Calculated properties

With hybrid DFT (HSE06), we obtain for LaRhAl4Si2 (lanthanum rhodium aluminum silicide) [P4/mmm, no. 123] a ΔH_f of -0.74 eV/atom. Calculations on NiGaSe2 (nickel gallium selenide) [P-4m2, no. 115] with mBEEF yield an electronic density of states near the Fermi level (within about 0.2 eV) of 0.676 states/eV per atom and a Fermi velocity averaged over the Fermi surface of 2.861 10⁵ m/s. Calculations on Sr2Cu3O5 (strontium copper oxide) [Cmmm, no. 65] (biaxially strained by +2% in the (010) plane) with MACE-MPA-0 (machine-learned potential) yield an E(ε) − E(0) of 5.126 meV/atom and a mean in-plane stress (negative in compression) of 2.928 GPa. With hybrid DFT (HSE06), we obtain for CdMnSSe [Pmm2] (spins alternating (110) planes) a theoretical electronic band gap of 2.34 eV. Calculations on Ba2Au6SiGe [P4mm, no. 99] (pressurized to 8 GPa) with DFT (r2SCAN) (remark: doubtful: the k-mesh, or the interpolation on it, may be too coarse) yield an electronic density of states near the Fermi level (within about 0.2 eV) of 0.402 states/eV per atom. With DFT (PBEsol), we obtain for ScBi2FeO6 [R-3] (remark: doubtful: the cells may be in different spin or electronic states, so their differences needn't come from the stated change) a highest spin magnetic moment among all atomic sites of 3.965 Bohr magnetons. Calculations on CaSbS3 [R-3, no. 148] with r²SCAN+D3(BJ) yield a V/N of 26.4 Å³ per atom. With vdW-DF-cx, we obtain for cotunnite-type SnCl2 (P21/c before relaxation) a ΔH_f of -1.44 eV/atom. Experiment gives SnCl2 (Pnma) a formation enthalpy of -325 kJ/mol (298 K). With DFT (r2SCAN), we obtain for Sr2Au3AlSi4 (strontium gold aluminum silicide) [P-4m2, no. 115] a V/N of 19.8 Å³ per atom. Calculations on intermetallic YPd2Al [P6_3/mmc, no. 194] with DFT (r2SCAN) yield an electronic density of states near the Fermi level (within about 0.2 eV) of 0.548 states/eV per atom, a Voigt–Reuss–Hill shear modulus of 39.39 GPa, a modulus of elasticity (Hill average) of 105.8 GPa, an elastic constant C11 of 174.5 GPa, an elastic constant C12 of 99.01 GPa and an elastic constant C13 of 78.48 GPa. With TM, we obtain for ZrPtGe2 (zirconium platinum germanide) [P4/nmm, no. 129] a ΔH_f of -0.75 eV/atom. Calculations on Ca4ZnCu5In2 [Amm2] with hybrid DFT (HSE06) yield an electronic density of states near the Fermi level (within about 0.4 eV) of 0.353 states/eV per atom. Calculations on Nb2CrRu [Fm-3m] with DFT (LDA) (remark: doubtful) yield a Fermi velocity averaged over the Fermi surface of 3.472 10⁵ m/s. Calculations on Mn2IrCo2PdAl2 [Imma] with optPBE-vdW (remark: doubtful: it includes the strain energy of another functional's geometry) yield a configurational energy (P-4m2 ordering taken as zero) of 35.72 meV/atom. With DFT (LDA), we obtain for AlB2-type VB2 [P6/mmm, no. 191] (biaxially strained by -0.8% in the (0001) plane) an electronic density of states near the Fermi level (within about 0.2 eV) of 0.385 states/eV per atom, a Fermi velocity averaged over the Fermi surface of 5.141 10⁵ m/s, an E(ε) − E(0) of 2.372 meV/atom and a mean in-plane stress (negative in compression) of -6.543 GPa. With hybrid DFT (HSE06), we obtain for CaYSe2 (calcium yttrium selenide) [P6_3/mmc, no. 194] an electronic density of states near the Fermi level (within about 0.2 eV) of 0.317 states/eV per atom.